{"formula": "GeCl2", "sg": "P-3m1, no. 164", "xc": "LDA", "calculated minimum vertical band gap [eV]": 2.262}
{"formula": "CdPSe3", "case": "2D sheet", "xc": "WC", "calculated minimum vertical band gap [eV]": 1.672}
{"formula": "AlGaN2", "sg": "Pmn21, no. 31", "case": "-1.5% biaxial strain in the (100) plane", "xc": "PBE0@PBE", "calculated minimum vertical band gap [eV]": 5.152}
{"formula": "ScGa2N3", "sg": "P63mc, no. 186", "xc": "HSE06", "calculated minimum vertical band gap [eV]": 3.237}